First-principles data

ScZrN₂ (space group P4/mmm) (ε_[110] = -1.5%, uniaxial) was studied in HISS, where its computed band gap equals 0.00 eV. CaTi2O4-type MgAl₂O₄ (ε_[001] = -0.5%, uniaxial) was studied in DFT (r2SCAN), where its longest distance from Mg to its first shell of neighbours equals 2.196 Å and its mean transverse strain equals 0.106 %. VNiSb (space group F-43m) (2.5 GPa) was studied in DFT (r2SCAN) (remark: doubtful), where its lowest optical phonon at the zone centre (negative if imaginary) equals -147.3 cm⁻¹. Within SevenNet-0 (machine-learned potential), Heusler MnNi₂Sb (space group Fm-3m) (remark: without LO-TO splitting) is found to have a highest zone-center phonon of 127 cm⁻¹.